Computed values

We ran DFT (PBEsol) on TaRuAl (space group Cmcm) and found that its compression modulus is 217 GPa. When InCdBiBr₄Cl₂ (space group C2) is calculated with PET-OMAD-S (machine-learned potential), the compression modulus is 18 GPa. We ran DFT (PBEsol) on Y₃CuZn₂ (space group P-3m1) and found that its compression modulus is 70 GPa. We ran DFT (PBEsol) on K₂YRuO₆ (space group Fm-3m) and found that its compression modulus is 130 GPa. We ran DFT (PBEsol) on Zr6AgGa (space group Pm-3) and found that its compression modulus is 112 GPa. We ran hybrid DFT (HSE06) on SrCd₅ (space group P6/mmm) and found that its compression modulus is 36 GPa. We ran PET-MAD-S 1.6 (machine-learned potential) on LaAuAs (space group P6₃/mmc) and found that its compression modulus is 70 GPa. We ran MACE-MPA-0 (machine-learned potential) on LaPtSbO₆ (space group P312) and found that its compression modulus is 127 GPa.